MoFe (space group Cmme), (010) surface, 4.2 Å film
functional: DFT (PBE)
work function: 4.5 eV

Br₂Ca₂CuO₂, neutral vacancy on the Br sublattice in a sheet, simulation box of 28 atoms
functional: DFT (PBEsol)
remark: doubtful
work function: 4.7 eV